HfPd5 (Cmmm) by DFT-r2SCAN → modulus of elasticity in shear 74 GPa, Young modulus 195 GPa
FeIrO4 (P2/c) by DFT-r2SCAN → modulus of elasticity in shear 91 GPa, Young modulus 236 GPa
Sr3Ru2O9 (P-1) by DFT-r2SCAN → modulus of elasticity in shear 30 GPa, Young modulus 77 GPa
strontium cerate (R3c) by DFT-r2SCAN → modulus of elasticity in shear 49 GPa, Young modulus 129 GPa
Cu6MnNbSe8 (F-43m) by DFT-r2SCAN → modulus of elasticity in shear 22 GPa, Young modulus 55 GPa
Sr2Au6Zn3 (R-3c) by DFT-r2SCAN → modulus of elasticity in shear 25 GPa, Young modulus 69 GPa
scandium tellurate (P4_2/mnm) by DFT-r2SCAN → modulus of elasticity in shear 96 GPa, Young modulus 247 GPa
ScCrVSe4 (Cm) by DFT-r2SCAN → modulus of elasticity in shear 41 GPa, Young modulus 102 GPa
Ba3Sn5 (Cmcm) by DFT-r2SCAN → modulus of elasticity in shear 20 GPa, Young modulus 50 GPa
yttrium oxyhydroxide (P2_1/m) by DFT-r2SCAN → modulus of elasticity in shear 60 GPa, Young modulus 154 GPa
AgGe2Te3 (C2/m) by r2SCAN+rVV10 → modulus of elasticity in shear 14 GPa, Young modulus 37 GPa
BaRu2O6 (P-31m) by DFT-r2SCAN → modulus of elasticity in shear 38 GPa, Young modulus 100 GPa